Calculated properties

ZrSi2 (Cmcm), -2% biaxial strain in the (001) plane
functional: r2SCAN
lowest optical phonon at the zone centre (negative if imaginary): 159.3 cm⁻¹

cubic TaC, ε = +3% along [111], all other strain components zero
functional: LDA
lowest optical phonon at the zone centre (negative if imaginary): 532.7 cm⁻¹

CsSrH2F (P4/mmm), cell parameters taken from CsCaH2F
functional: PBEsol
lowest optical phonon at the zone centre (negative if imaginary): -72.63 cm⁻¹
mean electronic relative permittivity: 3.351
long-wavelength refractive index (mean over directions): 1.831
birefringence (extraordinary less ordinary index): 0.004

LiFeZr2O6 (R3)
functional: r2SCAN
lowest optical phonon at the zone centre (negative if imaginary): 161.8 cm⁻¹